SiOC(CF$_3$)(CHC(CF$_3$)(O))* → hfac* + Si* on the Ir(100) surface, hfac: hexafluoroacetylacetonate / RPBE//rev-vdW-DF2 / E$_a$ from the adsorbed reactant: 0.75 eV
amorphous HfO$_2$/amorphous InGaZn$_4$O$_7$ heterostructure, O vacancy with added H (charge +3; 5.1 Å into the amorphous HfO2 from the interface; nearest its centre are H at 0.0 Å, O at 1.0 Å and O at 2.3 Å) in a stack / PBEsol on HSE06 geometries (remark: atoms' shifts narrowly missed their lab check; one small model of the interface; includes a wider rearrangement of the stack; atoms move off their sites; the passivant doesn't stay bonded at the defect; the defect has rebonded away from its first site) / defect-induced initial-state ΔE$_B$(O 1s) for one atom at a distance of 2.7 Å from the defect center: 0.57 eV / defect-induced initial-state ΔE$_B$(O 1s) for one atom at a distance of 2.8 Å from the defect center: 0.69 eV / defect-induced initial-state ΔE$_B$(O 1s) for one atom at a distance of 3.1 Å from the defect center: 0.74 eV / defect-induced initial-state ΔE$_B$(Hf 4f) for one atom at a distance of 3.1 Å from the defect center: 0.21 eV / mean defect-induced chemical shift of the hafnium 4f binding energy (initial state, 2 atoms at 3.3 Å from the defect centre): 0.32 eV / defect-induced initial-state ΔE$_B$(O 1s) for one atom at a distance of 3.5 Å from the defect center: 0.19 eV
reaction 2 Ni(iPr-amd)2(g) + 7/2 [AlCl3]2(g) + 13/2 H2(g) → Ni2Al3(s) + 4 Al(iPr-amd)Cl2(g) + 13 HCl(g), iPr-amd: N,N'-diisopropylacetamidinate / optB88-vdW//rev-vdW-DF2 (remark: this method missed its lab check, putting depositions too far uphill) / E$_{elec}$(products) − E$_{elec}$(reactants): 5.50 eV / free energy change of the reaction at 200 °C, 1 bar of each gas: 1.68 eV / free energy change of the reaction at 300 °C, 1 bar of each gas: 0.89 eV / free energy change of the reaction at 400 °C, 1 bar of each gas: 0.12 eV
Ti(N(CH3)2)2Cl2 adsorbed on Al-terminated Al3Ti(110) precovered with 2.9 N(CH3)2 per nm², 1.4 nm² cell / rev-vdW-DF2 (remark: this method missed its lab check on clean surfaces; the layer rearranges into a higher form than its reference, and a lower one may exist) / surface binding energy of the adsorbate, E$_b$ (negative if bound): -0.65 eV / shift in adsorption energy vs. the clean surface (positive if weaker): 1.52 eV